Calculations on an O vacancy (charge 0; 0.2 Å into the Si0.5Ge0.5 from the interface; nearest its centre are Si at 1.4 Å, Si at 1.4 Å and O at 2.5 Å) in a stack of film of SiO$_{2}$ on (001) Si$_{0.5}$Ge$_{0.5}$ fully strained to Si with PBEsol on HSE06 geometries (remark: atoms' shifts narrowly missed their lab check; one small model of the interface; the alloy is an ordered stand-in) yield a mean initial-state Si 2p core-level shift (CLS) in binding energy due to the defect for 2 atoms at 1.4 Å from its centre of -0.10 eV, an initial-state contribution to the defect-induced O 1s binding-energy shift of an atom 2.5 Å from the defect's center of 0.02 eV, an initial-state contribution to the defect-induced O 1s binding-energy shift of an atom 2.6 Å from the defect's center of 0.00 eV, an initial-state contribution to the defect-induced O 1s binding-energy shift of an atom 3.1 Å from the defect's center of 0.10 eV, a mean initial-state Si 2p core-level shift (CLS) in binding energy due to the defect for 2 atoms at 3.2 Å from its centre of 0.07 eV and a mean initial-state Ge 2p core-level shift (CLS) in binding energy due to the defect for 2 atoms at 3.2 Å from its centre of 0.05 eV.

Calculations on the point defect As$_\text{O}$ in monoclinic HfO$_{2}$ (O_3c site, defect charge +1, As relaxed to an interstitial-like position next to the vacated site, without scattering by free carriers, averaged over x, y and z) with PBEsol (partly with r2SCAN force constants) + T-matrix and Boltzmann transport (remark: the same calculation in r2SCAN missed its lab check on dopants that give free carriers; the defect's scattering is probably a little low; the host's anharmonic force constants fit less well than usual) yield a lattice thermal conductivity at room temperature for a defect concentration of 1 × 10¹⁷ cm⁻³ of 13.1 W/m-K, a phononic thermal conductivity at room temperature with 1 × 10¹⁸ defects per cubic centimeter of 13.0 W/m-K, a lattice thermal conductivity at room temperature for a defect concentration of 1 × 10¹⁹ cm⁻³ of 12.3 W/m-K, a lattice contribution to the thermal conductivity at room temperature with 1 × 10²⁰ defects per cm³ of 9.02 W/m-K and a lattice thermal conductivity (LTC) with 1 × 10^21 defects/cm^3 at room temperature of 4.18 W/m-K.

Calculations on the etch step (*Si)2(*SiH)Si(NH2) + HCl(g) → (*Si)2SiCl(NH2) + *SiH2 (HCl breaking the Si-Si dimer bond) on (2×1) Si(100) with one hydrogen atom chemisorbed on each atom of the surface dimers (lateral cell size: 1.18 nm²) with r2SCAN+rVV10 (remark: this method missed its lab check on barriers; a higher saddle may lie on the way) yield a transition-state energy relative to the separated reactants of 0.74 eV and an E$_{a}$ (reverse) of 1.77 eV.

Calculations on Al(C$_{2}$H$_{5}$)$_{3}$ adsorbed on Al/Ni-terminated NiAl(110) precovered with 2.4 dmap per nm² (1.64 nm² cell, dmap: 1-dimethylamino-2-propoxide) with rev-vdW-DF2 (remark: it may split as it lands; the layer has a lower arrangement that the search missed) yield an Al-C bond length of the adsorbed species of 1.98 Å and an internal C-C bond length of the adsorbate of 1.54 Å.